{"formula": "monolayer GeI2 stacked on monolayer BiClTe", "xc": "HSE06 with a spin-orbit shift", "computed Eg(BiClTe) [eV]": 1.337, "computed Eg(GeI2) [eV]": 2.665}
{"formula": "monolayer BiTeCl stacked on monolayer WTe2", "xc": "HSE06 with a spin-orbit shift", "remark": "unreliable, as it has next to no gap", "computed Eg(WTe2) [eV]": 1.139, "computed Eg(BiTeCl) [eV]": 1.337}
{"formula": "monolayer MoS2 stacked on monolayer PbI2", "xc": "HSE06 with a spin-orbit shift", "computed Eg(PbI2) [eV]": 2.450, "computed Eg(MoS2) [eV]": 2.074}
{"formula": "monolayer In2Se3-oct stacked on monolayer PbI2", "xc": "HSE06 with a spin-orbit shift", "computed Eg(PbI2) [eV]": 2.450, "computed Eg(In2Se3-oct) [eV]": 1.504}
{"formula": "monolayer phosphorene stacked on monolayer PbBi2Te4", "xc": "HSE06 with a spin-orbit shift", "computed Eg(PbBi2Te4) [eV]": 0.449, "computed Eg(phosphorene) [eV]": 1.554}
{"formula": "monolayer WTe2 stacked on monolayer PbI2", "xc": "HSE06 with a spin-orbit shift", "computed Eg(PbI2) [eV]": 2.450, "computed Eg(WTe2) [eV]": 1.139}
{"formula": "monolayer WSi2N4 stacked on monolayer Bi2Se3", "xc": "HSE06 with a spin-orbit shift", "remark": "unreliable, as it has next to no gap", "computed Eg(Bi2Se3) [eV]": 0.792, "computed Eg(WSi2N4) [eV]": 2.730}
{"formula": "monolayer BiBrTe stacked on monolayer HfSe2", "xc": "HSE06 with a spin-orbit shift", "computed Eg(HfSe2) [eV]": 1.132, "computed Eg(BiBrTe) [eV]": 1.226}
{"formula": "monolayer BiITe stacked on monolayer In2Se3-tet", "xc": "HSE06 with a spin-orbit shift", "computed Eg(In2Se3-tet) [eV]": 1.504, "computed Eg(BiITe) [eV]": 0.974}
{"formula": "monolayer PbFI stacked on monolayer MoTe2", "xc": "HSE06 with a spin-orbit shift", "computed Eg(MoTe2) [eV]": 1.367, "computed Eg(PbFI) [eV]": 2.692}
{"formula": "PbI2 on BiITe", "xc": "HSE06 with a spin-orbit shift", "computed Eg(BiITe) [eV]": 0.974, "computed Eg(PbI2) [eV]": 2.450}
{"formula": "monolayer HfSe3 stacked on monolayer PbI2", "xc": "HSE06 with a spin-orbit shift", "computed Eg(PbI2) [eV]": 2.450, "computed Eg(HfSe3) [eV]": 1.053}